First-principles data

At the r2SCAN+rVV10 level, a surface O atom (bonded to O and 3 Hf; 3.6 Å below the adsorbate-free surface's top heavy atom; one of 2 alike) beside reacted XeF2 (split into Xe (with no bond to the surface) and 2 × F (on Hf)) on F-terminated amorphous HfO2 (6.7 F nm⁻²) (at a coverage of 0.84/nm²) (remark: one small patch, and a learned potential made the glass; the surface is metastable, as it has a lower form; other products may be lower) shows an oxygen–oxygen bond length of 1.49 Å, a shortest O–Hf bond length of 2.16 Å and a largest bonded O–Hf distance of 2.75 Å.

According to r2SCAN+rVV10, an O atom (in CH5O3Si; bonded to O and Si) of the adsorbed product of the step O-SiH2Me* + O3 → O-SiHMe(OOOH)* (earlier: SiH3Me binds at O-H and loses H as H2) on α-cristobalite SiO2(101) with 4.9 single silanols per nm² (coverage 0.61 per nm²) (remark: the product may have lower forms) has an oxygen–oxygen bond length of 1.46 Å, an internuclear distance of the oxygen-silicon bond of 1.67 Å and a height relative to the topmost heavy atom of the surface before adsorption of 2.1 Å.